Computed values

Fe2Na2TeSe3 (C2, No. 5) by r2SCAN -> formation enthalpy -0.7 eV per atom
FeMnGe (P-3m1, No. 164) by r2SCAN -> formation enthalpy -0.1 eV per atom
PdTiP (P-62m, No. 189) by r2SCAN -> formation enthalpy -1.0 eV per atom
PbZn2Sb2 (I4cm, No. 108) by r2SCAN -> formation enthalpy 0.0 eV per atom
CsKCdO2 (C2/c) by r2SCAN -> formation enthalpy -1.3 eV per atom
C8P2O5 (R32) by r²SCAN+rVV10 -> formation enthalpy -0.9 eV per atom
Ta2EuB6 (Immm, No. 71) by r2SCAN -> formation enthalpy -0.6 eV per atom
LuZrHgGa2 (Pmc21) by r2SCAN -> formation enthalpy -0.6 eV per atom
Fe2O5C (Amm2, No. 38) by PBE -> formation enthalpy -1.2 eV per atom
RuK2S2 (Immm, No. 71) by r2SCAN -> formation enthalpy -0.8 eV per atom
UWO4 (P2/c) by r2SCAN -> formation enthalpy -2.7 eV per atom
As2Se2S (P2_1/c, No. 14) by HSE06+D3 -> formation enthalpy -0.1 eV per atom
Zn2CuCa2P3 (P6_3/mmc, No. 194) by HSE06 -> formation enthalpy -0.9 eV per atom
Os2U2C (Pmmm, No. 47) by r2SCAN -> formation enthalpy -0.1 eV per atom
V2ScNiO8 (P-1, No. 2) by r²SCAN+U -> formation enthalpy -2.4 eV per atom
Fe2NaRbO4 (C2, No. 5) by PBE -> formation enthalpy -1.5 eV per atom